Ag2Zn3SiAs4 in Pmma, #51
functional: r²SCAN+rVV10
formation energy with respect to competing phases: 52 meV/atom
density of states at the Fermi level: 0.12 per eV per atom